DFT results

We ran HSE06 on a configurationally random alloy of AgAl(Te1−xSx)2 (x = 0.896) (space group I-42d) and found that its calculated band gap including spin-orbit coupling is 2.54 eV.

We ran r2SCAN on the (101) surface of Y2Ni3Si5 (space group Ibam) (ending in Ni over Si) and found that its surface energy is 1.48 J/m^2.

We ran r²SCAN with HSE06 band edges on tribarium silicate (space group I4/mcm) (remark: only lower bounds) and found that its p-type Fermi-level pinning energy relative to the valence band maximum is 0.52 eV and its n-type doping limit below the CBM is 0.73 eV.

When the (010) face of K(NH3)2NH2 (space group C2221) (2 H termination above 2 N) is calculated with r²SCAN+rVV10, the H surface-atom displacement along the outward normal, referenced to the slab center is 0.01 Å.